formula, symmetry, method, polycrystalline transverse sound velocity [km/s], Debye temperature derived from elastic moduli [K]
Zn5CdS4Te2, Cm, GGA-PBEsol, 2.317, 272.9
ordered GaAlTe1.5S0.5Se, No. 1, MACE-MPA-0 (machine-learned potential), 1.956, 210.0